{"formula": "cubic Zr3TiS8", "sg": "No. 215", "xc": "HSE12", "theoretical bandgap energy [eV]": 1.82}
{"formula": "rhombohedral CdIn2SiO6", "sg": "No. 146", "xc": "evGW0@r²SCAN", "theoretical bandgap energy [eV]": 2.90}
{"formula": "trigonal GaAl2Bi3", "sg": "No. 156", "xc": "HSE12", "theoretical bandgap energy [eV]": 0.00}
{"formula": "SrCa3Ir2Ag2N2", "sg": "Pmma", "xc": "LDA", "theoretical bandgap energy [eV]": 0.00}
{"formula": "triclinic Ag2SnSiTe4", "sg": "No. 1", "xc": "HSE06", "theoretical bandgap energy [eV]": 0.39}
{"formula": "orthorhombic CaRuN3", "sg": "No. 63", "xc": "OFR2", "theoretical bandgap energy [eV]": 0.00}
{"formula": "orthorhombic Sn2SSe3", "sg": "No. 31", "xc": "r²SCAN+rVV10", "theoretical bandgap energy [eV]": 0.85}
{"formula": "Co2P", "sg": "Fm-3m", "xc": "PBEsol+DMFT", "theoretical bandgap energy [eV]": 0.00}
{"formula": "trigonal Pb2Zn3SnS6", "sg": "No. 156", "xc": "r2SCAN", "remark": "doubtful: it relaxed to a cell whose proportions differ from the given one's by over 8%", "theoretical bandgap energy [eV]": 0.68}
{"formula": "tetragonal Ta3Nb2Rh", "sg": "No. 123", "case": "under biaxial strain of -0.75% in the (001) plane", "xc": "GAM", "theoretical bandgap energy [eV]": 0.00}
{"formula": "monoclinic Li2CdSiSe3Te", "sg": "No. 8", "xc": "HSE03", "theoretical bandgap energy [eV]": 2.13}
{"formula": "TiMn2Se6", "sg": "P-3m1", "xc": "HSE06", "theoretical bandgap energy [eV]": 0.00}